First-principles data

gas-phase dissociative electron attachment e⁻ + Ge(OH)(OtBu) → Ge(OtBu)⁻ + OH; CCSD(T)//ωB97X-D3(BJ) (remark: not checked against measurements); thermochemical threshold energy at 0 K: 3.88 eV
dangling bond on a Ga atom back-bonded to two As and one O, near the interface between Al₂O₃ and In₀.₅Ga₀.₅As(001) terminated by cations, 0.5 Å into the In0.5Ga0.5As from interface 2, the lower cation-terminated (001) face of In0.5Ga0.5As against Al2O3, total charge -1, reaction: Ga-H → bare Ga + H in a nearby bond; DFT-HSE06 (remark: one path at one site in one model; the bonds that change differ from those named; not checked against measurements); energy of the initial state relative to the neutral passivated site alone and an electron at the conduction edge of In0.5Ga0.5As: 0.83 eV; energy of the transition state relative to the neutral passivated site alone and an electron at the conduction edge of In0.5Ga0.5As: 2.17 eV; energy of the final state relative to the neutral passivated site alone and an electron at the conduction edge of In0.5Ga0.5As: 1.71 eV
a-SiOₓ (x = 1.75, Si₄₀O₇₀ model), reaction Si-O + HCl → Si-Cl + H-O of one molecule with one Si-O bond, after reaction at a typical 1.62 Å bond between the Si under attack (4 O neighbors) and the leaving O (2 Si neighbors, bond angle 127°); r2SCAN+rVV10 (remark: the glass is a bond-switching model); distance from the attacked Si to the leaving O: 2.70 Å; distance from the attacked Si to the molecule's Cl: 2.03 Å; distance from the molecule's Cl to the transferred H: 3.39 Å; distance from the leaving O to the transferred H: 0.97 Å
Al(CH3CH(CH2)CH3)3 adsorbed on Al/Sc-terminated Al3Sc(111) precovered with 2.0 (MeCp) per nm², 2.03 nm² surface supercell; rev-vdW-DF2; shortest bond from adsorbate Al to surface Al: 2.92 Å; longest Al-C bond length within the adsorbate: 2.04 Å; longest C-C bond length within the adsorbate: 1.55 Å
4H-SiC (No. 186), Re-on-Si substitution, 4H structure, defect on Si_h with net charge +1 and 2 unpaired electrons, carrier scattering not included, mean over crystal directions; PBEsol (partly with r2SCAN force constants) + T-matrix and Boltzmann transport (remark: the same calculation in r2SCAN missed its lab check on dopants that give free carriers; the defect's scattering is probably a little low; leaves out scattering by the defect's spin or reorientation; rough, as it's largely extrapolated to long waves; from a small supercell, whose images affect the defect strongly); lattice thermal conductivity at 300 K (1e21 defects/cm³): 35.8 W/(m K)
inverse spinel Zn₂SnO₄ (No. 91), Si-on-Sn substitution; DFT-HSE06 (remark: this charge state isn't settled); distance from the Si atom to its nearest neighbour, O (charge +2): 1.73 Å; displacement of the Si atom from the lattice site (charge +2): 0.29 Å; distance from the Si atom to its nearest neighbour, O (charge 0): 1.79 Å; displacement of the Si atom from the lattice site (charge 0): 0.03 Å
α-quartz SiO2 (P3221), Ga on Si's site next to interstitial K, charge +1, spin 1/2, about C1 symmetry, nucleus: Si with 4 O at 1.60 to 1.62 Å, 3.53 Å from the atom with the most spin; DD-PBE0 on HSE06 geometries (remark: HSE06, which gave the structure, may spread the hole too far); net spin on the atom (in its Voronoi cell): -0.001 electrons
Cu(acac) + H₂O → CuH(acac)(OH) (oxidative addition, gas phase), acac: acetylacetonate; PBE0-D3(BJ)//ωB97X-D3(BJ) (remark: the same calculation in ωB97M-V missed its lab check on transition metals' reaction enthalpies; a species has a lower, rearranged form); reaction enthalpy at 298 K: 90.7 kJ/mol
Rh(CH₂CHCH₂)(CO)₂ adsorbed on Rh(111) with a precoverage of 6.0 NH nm⁻², 1.01 nm² surface supercell; rev-vdW-DF2 (remark: the layer rearranges into a higher form than its reference, and a lower one may exist); net Bader charge on the adsorbate: -0.34 e; work function change on adsorption: 0.30 eV; highest harmonic wavenumber of the adsorbate: 3111 cm-1
Cl₂ on aminated monoclinic HfO₂(001) bearing 3.8 nm⁻² bridging NH₂ and 3.8 nm⁻² bridging OH, 0.95 intact molecules per nm²; rev-vdW-DF2//r2SCAN+rVV10 (remark: not checked against measurements; the surface is metastable, as it has a lower form; at best metastable, as a reacted form is lower in r2SCAN+rVV10; a bond of the surface opens); adsorption energy (negative if bound): -0.59 eV
amorphous Ga₂O₃ (a-Ga₂O₃), O atom (bonded to 3 Ga; 3.32 Å from the defect) at an O vacancy with one H 2.3 Å away (charge -1; as H on metal; the missing O was bonded to 3 Ga; the metals nearest to the vacant site are Ga at 1.0 Å, Ga at 1.7 Å, Ga at 3.0 Å, Ga at 3.5 Å and Ga at 3.6 Å); DFT-r2SCAN (remark: not checked against measurements; a learned potential made the glass; metals trap two of the electrons; includes a lasting rearrangement of the glass; without the cell's charged background, about 0.2 eV higher per unit of positive charge; with the core hole its sign may differ); initial-state O 1s binding-energy shift (relative to its element's mean in the defect-free film): -0.15 eV; initial-state O 1s binding-energy shift (relative to the same atom without the defect): 0.05 eV
non-crystalline Hf₂Si₂O₅N₂, reaction Hf-N + H2 → Hf-H + H-N of one molecule with one Hf-N bond, d(Hf–N) = 2.05 Å at one site picked for a low product energy, attacked Hf coordination 3 N + 3 O, leaving N coordination 1 Si + 2 Hf, ∠ to bond 116° and 130°; PBE0-D3(BJ) on r2SCAN+rVV10 geometries (remark: not checked against measurements; a learned potential made the glass; the search is unsure in glasses with a metal); energy of the molecule beside the bond before it reacts (relative to the free gas and the empty glass): 0.30 eV
H interstitial in an amorphous In-Al mixed oxide (In:Al = 2:1 by moles of metal), charge state q = +1, hydroxyl with r(O–In) = 2.15, 2.22, 2.64 Å and r(H···O) = 1.91 Å to the next O; DFT-r2SCAN (remark: a learned potential made the glass; this method's wavenumbers just missed their lab check); harmonic O-H stretch wavenumber: 3476 cm-1; O-H bond length: 0.978 Å; Bader charge of H: 0.59 e
amorphous In-Ga-Zn oxide (In:Ga:Zn = 3:1:2), In atom (bonded to 5 O; 2.69 Å from the defect) at an O vacancy holding one H (charge +1; as H on metal; the missing O was bonded to 3 In and 1 Ga; nearest metals Ga at 1.9 Å, In at 2.2 Å, In at 2.3 Å, In at 2.7 Å and Zn at 3.0 Å); HSE06 on r2SCAN geometries (remark: such values missed their lab check, which had only other elements; a learned potential made the glass); quadrupole coupling C_Q of ¹¹⁵In: 155 MHz
FE Hf₀.₅Zr₀.₅O₂ (orthorhombic, Pca21, (001) orientation) contacted on both sides by HfN(001) electrodes shorted together, thickness 8 cation planes, ordered alloy, rock-salt HfN strained to the film's in-plane lattice, abrupt single-domain, P relative to the cubic fluorite reference, cation planes counted from the interface P points away from; r2SCAN+rVV10 (remark: not checked against measurements; the film became distorted at an interface); density of states at the Fermi level in cation plane 1: 0.031 per eV per cation; density of states at the Fermi level in cation plane 2: 0.0015 per eV per cation; density of states at the Fermi level in cation plane 3: 0.00011 per eV per cation; density of states at the Fermi level in cation plane 4: 1.5e-05 per eV per cation; density of states at the Fermi level in cation plane 5: 7.6e-05 per eV per cation; density of states at the Fermi level in cation plane 6: 0.0012 per eV per cation
Ge diffusion along the Σ11 (113)[1-10] symmetric tilt grain boundary in fcc Ir; DFT-r2SCAN (remark: this method missed its lab check); activation energy including any defect formation (along [1-10]): 2.62 eV; activation energy including any defect formation (along [33-2]): 3.43 eV; activation energy in the easiest direction minus the bulk's: -0.88 eV; activation energy in the easiest direction minus the bulk's, plus the segregation energy: -1.45 eV